DFT results

CaF2 (space group Fm-3m), Ti on Ca's site
functional: DFT (r2SCAN)
net atomic charge of Ti from Bader analysis, defect charge state +2: 2.57 e
net atomic charge of Ti from Bader analysis, defect charge state +1: 2.22 e
net atomic charge of Ti from Bader analysis, defect charge state 0: 1.67 e
net atomic charge of Ti from Bader analysis, defect charge state -2: 0.58 e

anatase TiO$_{2}$(101) fluorinated to 10.3 F per nm², top Ti atom (originally bonded to 4 O and 2 F) carrying 3 hfac (the surface has 3 F fewer), periodic surface cell, 1.16 nm² in area
functional: r2SCAN+rVV10
remark: a state may be metastable; crowded by its periodic images
Bader charge of the Ti atom: 2.41 e
total ligand charge by Bader partitioning: -1.64 e
Δz of the Ti atom (positive outward): 2.62 Å
shortest titanium–surface bond length: 1.83 Å
number of remaining Ti–surface bonds: 1

zinc-blende boron phosphide, interstitial Ti
functional: DFT (r2SCAN)
net atomic charge of Ti from Bader analysis, defect charge state +2: 1.29 e
net atomic charge of Ti from Bader analysis, defect charge state -1: 1.05 e

ferroelectric lithium tantalate (space group R3c), Ti incorporated on the Ta sublattice
functional: DFT (r2SCAN)
remark: this charge state isn't settled
net atomic charge of Ti from Bader analysis, defect charge state +3: 2.28 e
net atomic charge of Ti from Bader analysis, defect charge state +2: 2.30 e
net atomic charge of Ti from Bader analysis, defect charge state -1: 2.36 e
net atomic charge of Ti from Bader analysis, defect charge state -2: 2.13 e

3C-silicon carbide, Ti incorporated on the Si sublattice
functional: DFT (r2SCAN)
net atomic charge of Ti from Bader analysis, defect charge state 0: 1.82 e

Al$_{7}$BN$_{8}$ (space group Cm), Ti incorporated on the Al sublattice, alloy with ordered site occupancy, 4b crystallographic site with 4 adjacent nitrogen atoms, 1.90 Å away on average
functional: DFT (r2SCAN)
remark: may be far off, from a poor partition
net atomic charge of Ti from Bader analysis, defect charge state +1: 2.04 e
net atomic charge of Ti from Bader analysis, defect charge state 0: 1.77 e
net atomic charge of Ti from Bader analysis, defect charge state -2: 1.12 e

ordered In$_{0.75}$Al$_{0.25}$As (space group P$\bar{4}$3m), Ti incorporated on the Al sublattice, alloy with an ordered atomic arrangement
functional: r2SCAN+rVV10
net atomic charge of Ti from Bader analysis, defect charge state +1: 1.57 e
net atomic charge of Ti from Bader analysis, defect charge state 0: 1.47 e

substitutional Ti on the W site in freestanding 2H-WSe$_{2}$ monolayer
functional: hybrid DFT (HSE06)
remark: such sites, shapes and spins missed their lab check
Ti Bader charge, charge state -1: 1.59 e
total spin magnetisation (q = -2): 0.0 μB
shortest Ti–Se interatomic distance at charge -2: 2.52 Å
Ti Bader charge, charge state -2: 1.58 e

wurtzite zinc oxide (space group P6$_{3}$mc), Ti incorporated on the Zn sublattice
functional: DFT (r2SCAN)
net atomic charge of Ti from Bader analysis, defect charge state +2: 2.24 e

hexagonal gallium nitride, interstitial Ti
functional: DFT (r2SCAN)
net atomic charge of Ti from Bader analysis, defect charge state +4: 1.90 e
net atomic charge of Ti from Bader analysis, defect charge state +3: 1.67 e
net atomic charge of Ti from Bader analysis, defect charge state +2: 1.38 e

B-Ta2O5 (space group C2/c), interstitial Ti
functional: DFT (r2SCAN)
remark: this charge state isn't settled
net atomic charge of Ti from Bader analysis, defect charge state +2: 1.93 e
net atomic charge of Ti from Bader analysis, defect charge state +1: 1.83 e
net atomic charge of Ti from Bader analysis, defect charge state 0: 1.74 e

zinc-blende gallium phosphide, interstitial Ti
functional: DFT (r2SCAN)
net atomic charge of Ti from Bader analysis, defect charge state +3: 1.43 e
net atomic charge of Ti from Bader analysis, defect charge state +2: 1.31 e
net atomic charge of Ti from Bader analysis, defect charge state +1: 1.14 e
net atomic charge of Ti from Bader analysis, defect charge state 0: 1.08 e
net atomic charge of Ti from Bader analysis, defect charge state -1: 1.04 e